Ca2CuO3 (dicalcium cuprate) (Immm), P atom occupying an O lattice site (next to 2 Cu), 1 of 15 replaced | r²SCAN | ΔE_sub: 6.0 eV
zinc metasilicate ilmenite, Bi atom occupying a Zn lattice site, 1 of 8 replaced | HSE (remark: doubtful: it includes the strain energy of another functional's geometry) | ΔE_sub: 5.9 eV
hexagonal digallium trisulfide (P61), Al atom occupying a Ga lattice site (site 2 of 2), 1 of 12 replaced | HSE | ΔE_sub: -1.0 eV
Li2BaCd2Ge2 (R-3m), In atom occupying a Ge lattice site, 1 of 8 replaced | GGA-PBEsol | ΔE_sub: 0.6 eV